At the HSE12s level, UPO₄Cl (No. 63) shows a largest spin moment on one atom of 1.974 μB.
According to DFT-r2SCAN, the NiCoLa₂O₆(112̄0) surface (No. 148) (10.9 Å thick film) has a largest spin moment on one atom of 2.278 μB.
At the PBEsol+U level, MoMgF₆ (No. 163) shows a largest spin moment on one atom of 1.644 μB.
At the DFT-PBEsol level, the Mn₂ScYCSi₂(010) surface (No. 8) (9.2 Å thick film) (remark: doubtful: two programs disagree under PBEsol) shows a largest spin moment on one atom of 2.034 μB.
According to BEEF-vdW, the inverse trirutile WCr₂O₆(100) surface (9.1 Å thick film) (remark: not the ground state) has a largest spin moment on one atom of 2.782 μB.
According to vdW-DF2, the UNa₂O₃(010) surface (No. 12) (15.3 Å thick film) has a largest spin moment on one atom of 1.914 μB.
According to DFT-PBEsol, the zircon VGdO₄(100) surface (3.6 Å thick film) has a largest spin moment on one atom of 6.845 μB.
At the rMS-RPBEl level, the (001) surface of Mg4VO5 (I4/m) (8.5 Å film) (remark: not the ground state) shows a largest spin moment on one atom of 2.639 μB.